An As atom (bonded to 1 Ga at 2.47 Å, 1 As at 2.50 Å and 1 In at 2.65 Å; 5.1 Å from the defect's centre; 0.9 Å into the In0.5Ga0.5As from the interface) at a regular As-As bond with added F (charge -1; 0.2 Å into the In0.5Ga0.5As from the interface) in a stack of Al2O3/As-terminated In0.5Ga0.5As(001) was studied in HSE06 ΔSCF (remark: atoms' shifts narrowly missed their lab check; one small model of the interface; the alloy is an ordered stand-in; the passivant doesn't stay bonded at the defect), where its As 3d binding energy shift referenced to the average in the interior of defect-free In0.5Ga0.5As equals 0.14 eV. Within PBEsol ΔSCF on r²SCAN geometries, W_Ga in GaAs (charge -1, atom: As with 1 W at 2.43 Å and 3 Ga at 2.46 Å, 2.4 Å from the defect) (remark: such values missed their lab check; one k-point can split like atoms by about 0.3 eV) is found to have a ΔBE(As 3d) vs. defect-free bulk of -0.50 eV.